We ran r²SCAN on cubic intermetallic VPt3 in Pm-3m ([001] axis strained uniaxially by -3%) (remark: without LO-TO splitting) and found that its highest Γ-point phonon frequency is 198 cm⁻¹.
When rhombohedral cobalt lead fluoride CoPbF6 in R-3 is calculated with PET-OMat-S (machine-learned potential) (remark: without LO-TO splitting), the highest Γ-point phonon frequency is 462 cm⁻¹.
We ran PET-OMAD-S (machine-learned potential) on orthorhombic ordered HgS0.2Te0.8 in Imm2 (remark: without LO-TO splitting) and found that its highest Γ-point phonon frequency is 238 cm⁻¹.
We ran r²SCAN on orthorhombic ordered Si0.5Ge0.125Sn0.375 in Amm2 (remark: without LO-TO splitting) and found that its highest Γ-point phonon frequency is 434 cm⁻¹.